Calculated properties

crystal & space group & functional & cell volume per atom [Å³ per atom] \\
\hline
BaSr2AlO & P4/mmm & SevenNet-0 (machine-learned potential) & 30.0 \\